fcc platinum, Ti at a substitutional site by RPBE (remark: the same calculation in PBEsol missed its lab check) → principal value of the isotropic elastic dipole tensor, P (positive = expansive) -1.2 eV
clean Mo(110), ordered monolayer of the sulfonic acid C8H18O3S (R-SO3H → RSO3* + ½ H2, R = octyl), 1-molecule cell, 3.58 molecules/nm² by optB88-vdW on rev-vdW-DF2 geometries (remark: not checked against measurements; noisy by about 0.05 eV) → work function of the surface without the monolayer 4.85 eV
lutetium-doped wurtzite GaN (4.17% of cation sites), stress-free, Ga₄₆Lu₂N₄₈ SQS supercell, one configuration by DFT (PBEsol) (remark: not checked against measurements) → longitudinal acoustic velocity along c (open circuit) 7.54 km s⁻¹
B-doped (101̄2)[12̄10] symmetric tilt grain boundary in hcp Ru, interstitial occupancy, solute areal density of 5.84×10¹⁴ cm⁻² by PBEsol + Landauer transport (remark: the same calculation in r2SCAN missed its lab check on pure metals' clean boundaries; the solute changed the boundary's structure; may not be converged) → solute-induced increase in specific grain boundary resistance 0.016 fΩ m², RA 0.560 fΩ m², mean electron reflection probability 49.3 %, Landauer conductance divided by cross-sectional area 0.8791 ×10¹⁵ S/m²
alpha-quartz silicon(IV) oxide in #154, Ir replacing Si, spin-polarized, total moment 2 μB at charge state -3 and 1 μB at charge state -4 by DFT (r2SCAN) (remark: the spin is unsure; an unsure charge correction; such energies were too low in their lab check) → vertical excitation energy from the defect level to the CBM, initial charge state -4 1.02 eV, vertical emission energy for radiative hole capture at charge state -4 5.59 eV
clean Rh(111), surface Rh atom (bonded to H and 9 Rh, and to C of the adsorbate; 0.1 Å above the adsorbate-free surface's top heavy atom) beside intact adsorbed CH2, areal coverage of 1.01 per square nanometer by r2SCAN+rVV10 (remark: at best metastable, as a reacted form is lower) → bond length d(Rh-H) 1.78 Å, min. Rh-Rh bond distance 2.64 Å, longest Rh–Rh bond 2.73 Å, length of the Rh-C bond to the adsorbed species 2.16 Å
bare TiN(100) surface, reaction MoO2Cl2 → MoO2Cl* + Cl* at a full inhibitor layer of HCOOH (bound by HCOOH → CHO2* + ½ H2; 5.6 per nm²), less one molecule per cell,, 10 Pa gas pressure, 1.78 nm² cell by transition-state theory on rev-vdW-DF2//r2SCAN+rVV10 (remark: not checked against measurements; from a constrained structure, not a true saddle; with estimated vibrations) → decadic logarithm of the reverse reaction rate constant, k in s⁻¹, at 400 °C 12.0, log₁₀ of the forward reaction rate per surface site (s⁻¹) at 400 °C, back reaction ignored 4.2
isolated neutral V–Ag atom pair, lowest electronic state found, relative to the separated-atom limit by scalar-relativistic PBE0 (remark: not checked against measurements) → pair potential V(r) at r = 0.25 Å 11022.8 eV, pair potential V(r) at r = 0.3 Å 7163.1 eV, pair potential V(r) at r = 0.35 Å 4812.7 eV, pair potential V(r) at r = 0.4 Å 3363.1 eV, pair potential V(r) at r = 0.45 Å 2419.5 eV, pair potential V(r) at r = 0.5 Å 1788.3 eV
amorphous InGaZnO₄ quenched at 270 K/ps, In atom (neighbours O at 2.10, 2.13, 2.15 and 2.17 Å; nearest metal Zn at 3.15 Å; 1.93 Å from the defect) with the most spin in its sphere at an O vacancy (charge +1; the missing O was bonded to 2 In, 1 Ga and 1 Zn; nearest metals In at 1.9 Å, Zn at 2.3 Å, In at 2.8 Å, Ga at 3.3 Å and Ga at 3.4 Å) by LAK on r2SCAN geometries (remark: a learned potential made the glass; it may ionize in a larger cell; this form is never the stable one in HSE06) → s-channel spin population in the atom's projector augmented-wave sphere 0.153 electrons, spin-up minus spin-down p occupancy of the atom's PAW sphere 0.082 electrons, on-site d spin population (PAW sphere) 0.001 electrons
gaseous SnCl2(AsH3) by PBE0-D3(BJ) → d_Sn-Cl (central atom-ligand bond) 2.407 Å, d_Sn-As (central atom-ligand bond) 2.941 Å, q(Sn) of the central atom, IAO 0.65 e, net Bader charge on the Sn center 1.15 e
ordered Hf₀.₅Zr₀.₅O₂ in #2, C at an interstitial site, atomically ordered alloy by DFT (r2SCAN) (remark: the spin is unsure; a lower state may be missing) → number of unpaired spins in charge state +4 0.0, number of unpaired spins in charge state +2 0.0, number of unpaired spins in charge state +1 1, number of unpaired spins in charge state 0 0.0, C site-projected magnetic moment inside the PAW augmentation sphere, defect charge +1 0.34 μ_B
tungstic oxide (WO₃) in #14, Sb replacing W by DD-RSH-CAM (remark: this charge state isn't settled) → dNN(Sb–O) at q = +3 1.83 Å, magnitude of the Sb displacement from its lattice site for defect charge +3 0.68 Å, dNN(Sb–O) at q = 0 1.90 Å, magnitude of the Sb displacement from its lattice site for defect charge 0 0.29 Å, dNN(Sb–O) at q = -1 1.88 Å, magnitude of the Sb displacement from its lattice site for defect charge -1 0.10 Å
one Cr atom on a perfect, vacancy-free 1H-WSe₂ ML sheet (freestanding) by RPBE on r2SCAN+rVV10 geometries (remark: not checked against measurements; assumes that the spin changes freely) → barrier to cross the sheet from its landing position 2.28 eV
the gas-phase dissociation CHF2Cl → CHF2 + Cl by r2SCAN-D4//ωB97X-D3(BJ) (remark: not checked against measurements) → BDE(0 K) 3.55 eV
aqueous reaction Si(NH₂)₂(OH)-NHSiH₃ + OH⁻ (Si–N scission, SiN_x cluster model), no further explicit waters, etchant at 1 mol/L, associative path by PBE0-D3(BJ)/SMD//B3LYP-D4 (remark: this method missed its lab check; with so few waters the separated reactants lie too high, so the etchant seems too reactive) → relative Gibbs energy of the pre-reactive complex (25 °C, separated reactants as zero) -33.6 kJ/mol, ΔG‡(TS1) vs. separated reactants (Si–O formation + H transfer, 25 °C) 34.1 kJ/mol, ΔG of the adduct intermediate with respect to the separate reactants at 25 °C -6.6 kJ/mol, Gibbs free energy of TS2 (Si–N bond cleavage with H transfer) relative to the separated reactants at 25 °C 39.8 kJ/mol, product-complex free energy at 25 °C, referenced to the free reactants -45.1 kJ/mol
amorphous In-Ga-Zn oxide (In:Ga:Zn = 1:3:2), O atom (of a hydroxyl; neighbours Ga at 1.86 Å (which has 4 O), Ga at 1.87 Å (4 O); H at 1.046 Å; 1.05 Å from the defect) at interstitial H (charge -1; as a hydroxyl; nearest metals Ga at 2.4 Å, Ga at 2.4 Å, In at 2.6 Å, In at 2.6 Å and Ga at 3.0 Å) by LAK on r2SCAN geometries (remark: such values missed their lab check; a learned potential made the glass; it may ionize in a larger cell; metals trap two of the electrons, and in HSE06 such forms are almost never as stable as charge +1) → ¹⁷O quadrupolar coupling constant C_Q 5.30 MHz, quadrupolar asymmetry parameter ηQ 0.21
splitting of a free HfF(NH₂) molecule into neutral Hf(NH₂) and F fragments by CCSD(T)//ωB97X-D3(BJ) (remark: not checked against measurements; the spin-orbit correction may lower a closed shell slightly too much) → BDE(0 K) 6.92 eV
β-Ga2O3 in C2/m, N on O's site next to Si on Ga's site, in its lowest form at each charge by DFT (r2SCAN) (remark: the pair may not be bound; not checked against measurements) → defect relaxation volume in charge state +1 at EF = E_VBM -2.8 Å^3, relaxation volume of the defect with charge +1, electron chemical potential at the CBM 4.4 Å^3
gaseous WCp(CO), name: carbonyl(cyclopentadienyl)tungsten by ωB97M-V//ωB97X-D3(BJ) (remark: a ground state's spin is unsure) → ground-state multiplicity 6
amorphous In-Ga-Zn-O (In:Ga:Zn = 4:1:1), Ga atom (bonded to 5 O; 3.42 Å from the defect) at an O vacancy (charge 0; the missing O was bonded to 3 In and 1 Zn; nearest metals In at 1.7 Å, In at 2.1 Å, Zn at 2.3 Å, In at 2.4 Å and Zn at 3.3 Å) by DFT (r2SCAN) (remark: such values missed their lab check; a learned potential made the glass; it may ionize in a larger cell; the sign means little, as η is near 1) → ⁷¹Ga quadrupole coupling C_Q (eQV_zz/h) 12.4 MHz, quadrupolar asymmetry parameter ηQ 0.91
a-Al₂O₃ with 7.2 F atoms/nm², etch step *AlF2 + HCl(g) → *AlF2-Cl + H (on 1 O) (HCl splitting its H-Cl bond), initial bonded neighbors of the site's Al atom: F 1.65 Å, F 1.72 Å, O 1.79 Å, O 1.82 Å, 1.11 nm² slab cell by r2SCAN+rVV10 (remark: not checked against measurements; one patch of a glass that a learned potential made; one site of one small amorphous model; other bonds change too; the surface is metastable, as it has a lower form) → energy of the same dissociation (from the separated reactants to its lowest product found, which may be bonded otherwise than in the equation) -1.57 eV
wurtzite GaN, (0001) film at +2% biaxial strain, uniform polarization reversal through the layered hexagonal structure by r2SCAN+rVV10 (remark: this method missed its lab check; real films switch at far lower fields) → intrinsic coercive field from the maximum slope of the switching path, forward 39.2 MV/cm, Ec,int from the path's maximum slope, backward direction 39.2 MV/cm
cleavage of the Si–Si bond in the Si cluster model Si(OH)F₂-SiH₃ by aqueous OH⁻, microsolvated by 3 extra waters, 1 mol/L etchant, associative route, not the most favorable path found by ωB97M-V/C-PCM//B3LYP-D4 (remark: this method missed its lab check) → ΔG‡ at 25 °C (maximum rise in G from the reactants or any prior minimum) 45.7 kJ/mol
TaB in Cmcm, r2SCAN structure, axes c < a < b by r2SCAN + SOC + Boltzmann transport with a constant mean free path (remark: not checked against measurements) → orbital MR (B ⊥ I, Bλ = 100 T nm, three-axis average) 1.3 %, orbital MR (B ⊥ I, Bλ = 1000 T nm, three-axis average) 50 %, longitudinal orbital MR (three-axis average, field × mean free path = 100 T nm) 0.78 %, longitudinal orbital MR (three-axis average, field × mean free path = 1000 T nm) 23 %